Compound, Space group, Case, Method, Remark, Electron band mass [m₀]
Al5As5In2Sb2, "R3m, No. 160", (0001) plane strained biaxially by -1%, DFT (PBE), -, 0.05
Cu3TeS3Cl, R3m, -1.6% biaxial strain in the (10-10) plane, LAK, doubtful, 0.99
N8Si3Zr3, "C2, No. 5", -, r2SCAN meta-GGA, -, 0.72
BGa2P3, "P3m1, No. 156", -, r2SCAN meta-GGA, doubtful, 0.38